## RbBa2Cr2Cl11 [#139]
r2SCAN+U+rVV10 results
ab-plane hole mass: 4.8 m_e
hole mass parallel to the c-axis: 1.5 m_e

## GdYV2O8 [#119]
r²SCAN results
ab-plane hole mass: 3.9 m_e
hole mass parallel to the c-axis: 7.5 m_e

## C4H12N4O7Zn [#2]
r2SCAN+rVV10 results
hole effective mass at 3° from [011]: 4.5 m_e
hole mass 19° off the bc-plane normal: 6.3 m_e

## Na2LiCrF6 [P21/c]
r2SCAN+U results
hole effective mass at 5° from the normal to the ab plane: 8.5 m_e
effective hole mass parallel to b: 13 m_e
m* of holes at 5° from the a-axis: 15 m_e